| Compound | Symmetry | System | Theory | Remark | Result |
|---|---|---|---|---|---|
| CdCs2Se2O6 | R-3m | - | DFT (LDA) | - | lowest optical phonon at the zone centre (negative if imaginary) 69.42 cm⁻¹; mean electronic relative permittivity 3.549; long-wavelength refractive index (mean over directions) 1.884; birefringence (extraordinary less ordinary index) -0.151 |
| anatase TiO2 | I41/amd | - | rev-vdW-DF2 | - | lowest optical phonon at the zone centre (negative if imaginary) 124.9 cm⁻¹ |
| WS3 | Pm-3m | - | optB88-vdW | doubtful | lowest optical phonon at the zone centre (negative if imaginary) 34.00 cm⁻¹ |
| AlTi | P-6m2 | - | PET-OMat-S (machine-learned potential) | - | lowest optical phonon at the zone centre (negative if imaginary) 202.0 cm⁻¹ |
| MoW | Cmmm | biaxial ε_∥ = +0.75%, (010) plane | DFT-PBE | - | lowest optical phonon at the zone centre (negative if imaginary) 132.8 cm⁻¹ |
| Ga2SeS | P-6m2 | - | PBE+D3(BJ) | - | lowest optical phonon at the zone centre (negative if imaginary) 20.78 cm⁻¹ |
| cubic WO3 | - | - | DFT-r2SCAN | - | lowest optical phonon at the zone centre (negative if imaginary) -324.5 cm⁻¹ |
| ZnCdMg2O4 | P4/mmm | biaxial ε_∥ = +1.5%, (001) plane | SevenNet-l3i5 (machine-learned potential) | - | lowest optical phonon at the zone centre (negative if imaginary) 81.34 cm⁻¹ |